Simulation summary

r²SCAN+rVV10 run on (2×1)-reconstructed Ge(100) with OH/H-capped dimers (one of each per dimer, every OH on the same side of the row) after OH→F exchange of 0.8 per nm², 1.28 nm² surface cell finished: ⟨q_Bader⟩, added F, CN_Ge = 1 = -0.73 e, mean F-Ge bond length for added fluorine bonded to 1 Ge = 1.763 Å
r²SCAN+rVV10 run on initially bare 4H-SiC(11-20) slab + 11.2 F nm⁻², 1.07 nm² surface cell (remark: a rebuilt layer, which a real surface needn't reach) finished: ⟨q_Bader⟩, added F, CN_Si = 1 = -0.86 e, mean F-Si bond length for added fluorine bonded to 1 Si = 1.586 Å